DFT results

HSE06@PBE gives a two-dimensional (2D) nanosheet of Sn2PNCl2 a theoretical smallest direct gap of 1.483 eV.